DFT results

We ran DFT (r2SCAN) on a 2D form of BrIPb and found that its lowest ω_opt(Γ) (< 0 if imaginary) is 59.31 1/cm.